Q: What does r2SCAN+rVV10 give for an O atom (in a molecule with no bond to the surface; bonded to C) of intact adsorbed CF3COOH on amorphous SiO2 surface with Si-CH3 species at an areal density of 4.1 nm⁻² (surface concentration Γ = 0.69 nm⁻²) (remark: one small patch, and a learned potential made the glass)?
A: The bond length O-C is 1.20 Å and the height above the adsorbate-free surface's top heavy atom is -1.7 Å.